Calculated properties

Q: What does HSE06 ΔSCF on r2SCAN+rVV10 geometries give for a surface Y atom (bonded to 5 O, and to O of the adsorbate; 1.4 Å below the adsorbate-free surface's top heavy atom; one of 3 alike) beside reacted acetic acid (split into C2H3O2 (on Y) and H (on O)) on fluorinated (111) face of bixbyite-structured Y2O3 carrying 3.1 bridging fluorine atoms per square nanometer (adsorbate coverage of 0.52 per nm²) (remark: its lab check passed, but had no case like this; other products may be lower; less sure for a transition metal in a compound)?
A: The Y 3d5/2 core-level shift with respect to the substrate line is 0.52 eV.